Computed values

At the DFT (r2SCAN) level, Ga<sub>3</sub>Ti in I4/mmm, tetragonal shows a ΔE<sub>f</sub> of -0.39 eV per atom.

According to r2SCAN+rVV10, GaPt<sub>2</sub>Fe<sub>3</sub> in Cmmm, orthorhombic has a ΔE<sub>f</sub> of -0.32 eV per atom.

At the DFT (r2SCAN) level, PbZnP<sub>14</sub> in Pnma, orthorhombic shows a ΔE<sub>f</sub> of -0.11 eV per atom.

According to HSE06+D3, Zn2H3(BF4) in Cm has a ΔE<sub>f</sub> of -1.51 eV per atom.

According to DFT (r2SCAN), ordered Cd<sub>0.5</sub>Zn<sub>0.5</sub>Cl<sub>2</sub> in I-4, tetragonal has a ΔE<sub>f</sub> of -1.33 eV per atom.

According to hybrid DFT (HSE06), HfPb<sub>2</sub>BaO<sub>6</sub> in R3, rhombohedral has a ΔE<sub>f</sub> of -2.13 eV per atom.

At the r2SCAN+rVV10 level, Li2CeS3 in Cmmm shows a ΔE<sub>f</sub> of -1.75 eV per atom.

According to DFT (r2SCAN), MoO2F2 in R3 has a ΔE<sub>f</sub> of -2.38 eV per atom. As measured, MoO2F2 (phase not stated) has a formation enthalpy of -2.487 eV/atom (298 K).